DFT results

Formula	Space group	Method	Basal-plane ρ_e-ph at 300 K [μΩ cm]	Phonon-limited electrical resistivity ρ_c at 300 K [μΩ cm]	e-ph coupling constant	300 K electron mean free path [nm]
Zr2GaC	R-3m	r²SCAN	17.60	54.65	0.363	7.988
Mg2ZrAu4Ge (magnesium zirconium gold germanide)	P4/mmm, tetragonal	r²SCAN	33.93	77.60	0.835	3.641